First-principles data

crystal & theory & remark & ΔE$_{sub}$ of Nb relative to the most stable Nb state there [eV] & relative energy of the substitutional Nb–vacancy pair on Rh sites, referenced to the most stable Nb state there [eV] & Nb interstitial(cy) energy relative to the Nb ground-state configuration there [eV] \\
\hline
Nb diffusion within the Σ5 symmetric tilt grain boundary with (210) boundary plane and [001] tilt axis in fcc Rh & GGA-PBEsol & the same calculation in r2SCAN missed its lab check & 0.00 & 0.90 & 1.15 \\